compound; space group; system; theory; remark; result; measured
Zr4TlC3Sb; R3m, rhombohedral; -; r²SCAN; -; "weighted surface energy γ̄ (Wulff shape) 0.67 J/m2; proportion of the equilibrium particle surface occupied by the dominant facet type 66 %; equilibrium morphology flatness 4.14; elongation of the equilibrium crystal shape 1; equilibrium crystal shape (ECS) sphericity Ψ 0.63; formation energy of a 5-nanometer particle -0.658 eV atom⁻¹"; -
tellurium disulfide; P-3m1, trigonal; -; rev-vdW-DF2; -; "D_calc 4.36 g/cm³; decomposition energy ΔEd (compound minus competing phases) 26 meV/atom"; -
TiVTe4; P2/m; -; r2SCAN+D4; -; atomic volume 26.9 A^3/atom; -
double perovskite cesium sodium bismuth chloride; -; -; r2SCAN+rVV10; -; "shear modulus 13 GPa; E-modulus 33 GPa"; -
Ga2ZrSe4 (gallium zirconium selenide); P3m1, trigonal; -; HSE06; -; atomic volume 28.2 A^3/atom; -
PbTi3O7 (lead titanium oxide); P2_1/m, monoclinic; (101) face; r²SCAN; -; γ_surf 0.72 J/m2; -
thallium tungstate; P-3m1, trigonal; -; r2SCAN+rVV10; -; "D_calc 8.08 g/cm³; decomposition energy ΔEd (compound minus competing phases) 12 meV/atom; atomisation energy per atom 5.22 eV atom⁻¹"; Tl2WO4 (hexagonal): density 7.854 g/cm³
Mg3Sc6Hf2Te16 (magnesium scandium hafnium telluride); R3m, rhombohedral; -; r2SCAN+rVV10; with spin-orbit coupling; decomposition energy ΔEd (compound minus competing phases) 31 meV/atom; -